Simulation summary

HSE06 gives Ca2Hg2Zn3S7 (Cm) a mean distance from Ca to its 4 nearest neighbours of 2.697 Å.